Simulation summary

compound, system, method, remark, IR intensity per cell with the field normal to the surface [km/mol]
"SiO2(101) (α-cristobalite, 4.9 single silanols/nm²)", "band of the antisymmetric Ge-O stretch of OH bonded to Ge (mixed with the Ge-O stretch of O bonded to Ge and Hf; torsion of OH bonded to Ge; one mode per cell) at the reacting site after the step Ge-O-H* + Hf(NMe2)4 → Ge-O-Hf(NMe2)3* + HNMe2 (earlier: GeCl4 binds at O-H and loses Cl as HCl, then H2O replaces the grafted group's Cl with OH, releasing HCl (three times)), cell area 1.6 nm²", r2SCAN+rVV10, not checked against measurements; the product may have lower forms, 6.1